Calculated properties

formula	symmetry	system	theory	remark	result
Zn4N2BrI	R-3m, #166	-	HSE	-	calculated band-gap energy 0.00 eV
InB3N4	Cm	-	SevenNet-l3i5 (machine-learned potential)	without LO-TO splitting	highest Γ-point phonon frequency 1180 cm-1
ordered HgS0.625Te0.375	P3m1, #156	-	GGA-PBEsol	-	wavenumber of the lowest-lying optical phonon at the Brillouin zone centre (negative if imaginary) 12.36 cm-1
Ba3CoO6	C2/m	-	optPBE-vdW	-	volume per atom 16.2 Å³ per atom
intermetallic TiCo2Ni	P4/mmm, #123	-	MACE-MPA-0 (machine-learned potential)	-	arithmetic mean of the Voigt and Reuss shear moduli 114.8 GPa; modulus of elasticity (Hill average) 292.2 GPa; elastic tensor component C11 324.7 GPa; elastic tensor component C12 151.7 GPa; elastic tensor component C13 169.6 GPa; elastic tensor component C33 301.3 GPa
hafnium niobium tantalum germanide (HfNbTa2Ge2)	Cmcm, #63	at 5 gigapascals	optB88-vdW	-	near-Fermi-level density of states (DOS, window half-width ≈ 0.4 eV) 0.475 states/eV per atom
Li5HF4	R-3m, #166	-	GGA-PBEsol	-	B_0 63 GPa
FePtNi2N	P4/mmm	-	r²SCAN-L	not the ground state; doubtful: it includes the strain energy of another functional's geometry	E_f -0.11 eV/atom
Nb3Mo2WRu3Ni3	P-1	-	r²SCAN	-	calculated density 10.98 g/cm³; average nearest-neighbor distance 2.696 Å; lattice parameter along the a axis 5.405 Å; lattice parameter b 5.454 Å; c lattice constant 6.673 Å; average distance between Mo and its 12 nearest neighbours 2.724 Å
intermetallic Pt3Au6ZnHg2	Cmm2, #35	-	DFT-LDA	-	near-Fermi-level density of states (DOS, window half-width ≈ 0.4 eV) 0.321 states/eV per atom
intermetallic RuRhAl	Cmcm, #63	-	r²SCAN	-	wavenumber of the lowest-lying optical phonon at the Brillouin zone centre (negative if imaginary) -80.08 cm-1
magnesium hafnium titanium oxide (Mg2HfTiO6)	R3, #146	-	GGA-PBEsol	-	volume per atom 10.8 Å³ per atom